interstitial O defect in the near-interface region of a SiO₂/4H-SiC(11-20) stack, on the amorphous SiO₂ side of interface 1 at 0.0 Å, 3 Si neighbours in the +2 state and 2 Si in the -2 state, Fermi level at the valence-band maximum of 4H-SiC, isolated O₂ molecules as reservoir | HISS (remark: one site in one model; not checked against measurements) | ΔH_f (q = 0): -1.18 eV